KTlCu2Br4 (space group #23) was studied in r2SCAN+rVV10 shifted to the HSE06 gap, where its refractive index in the long-wavelength limit equals 2.00, its high-frequency dielectric constant equals 4.01, its refractive index at 589 nm equals 2.08, its long-wavelength birefringence equals 0.031, its birefringence at a wavelength of 589 nm equals 0.015 and its Abbe number Vd equals 17.

C14H26CoO6 (space group #2) was studied in r2SCAN+rVV10 shifted to the HSE06 gap, where its refractive index in the long-wavelength limit equals 1.62, its high-frequency dielectric constant equals 2.61, its refractive index at 589 nm equals 1.64, its long-wavelength birefringence equals 0.184, its birefringence at a wavelength of 589 nm equals 0.205 and its Abbe number Vd equals 39.

Within r2SCAN+U shifted to the HSE06 gap, SrNi2V2O8 (space group I41cd) is found to have a refractive index in the long-wavelength limit of 2.12, a high-frequency dielectric constant of 4.48, a refractive index at 589 nm of 2.19, a long-wavelength birefringence of 0.034, a birefringence at a wavelength of 589 nm of 0.037 and an Abbe number Vd of 23.

ordered Mg0.5Hg0.5O (space group #166) was studied in r2SCAN shifted to the HSE06 gap, where its refractive index in the long-wavelength limit equals 2.21, its high-frequency dielectric constant equals 4.86, its refractive index at 589 nm equals 2.30, its long-wavelength birefringence equals 0.374, its birefringence at a wavelength of 589 nm equals 0.419 and its Abbe number Vd equals 17.